Within GGA-PBE, SnGeS2 [Pmc21] is found to have a directionally averaged hole effective mass (harmonic mean) of 0.731 m0.
Sc3Ga2AlN6 [Cm] was studied in GGA-PBE, where its directionally averaged hole effective mass (harmonic mean) equals 0.818 m0.
CdZnSSe [Pmm2] (at 1.5 GPa) was studied in GLLB-SC, where its directionally averaged hole effective mass (harmonic mean) equals 0.343 m0.
lanthanum scandium oxide (LaScO3) [P3m1] was studied in r²SCAN, where its directionally averaged hole effective mass (harmonic mean) equals 1.980 m0.